DFT results

When O_i in amorphous InGaZnO4 with a low mass density of 5.24 g/cm³ (charge -2, as an oxide ion, with O bonded to Zn at 1.96 Å, Zn at 2.00 Å, In at 2.10 Å) is calculated with r2SCAN (remark: a learned potential made the glass), the wavenumber of the highest harmonic normal mode of the defect in a frozen host is 494 1/cm and the Bader partial charge on that oxygen is -1.27 e.